Q: What does r2SCAN+D3(BJ) give for Y$_6$Au$_5$Sn (010) [Cmmm] (film 15.2 angstroms in thickness)?
A: The surface energy σ is 1.2 J m-2.

Task: estimate the DFT-LDA result for Ni$_2$AgSn (100) [Ama2] (film 8.8 angstroms in thickness) (remark: doubtful: it includes the strain energy of another functional's geometry).
Answer: surface energy σ 1.3 J m-2

Q: What does DFT-LDA give for UBiTe (101) [P4/nmm] (film 7.8 angstroms in thickness) (remark: doubtful: it includes the strain energy of another functional's geometry)?
A: The surface energy σ is 0.9 J m-2.

Q: What does vdW-DF2 give for Be$_2$Zn$_3$Se$_5$ (11$\bar{2}$0) [R3m] (film 7.7 angstroms in thickness) (remark: doubtful: it includes the strain energy of another functional's geometry)?
A: The surface energy σ is 0.3 J m-2.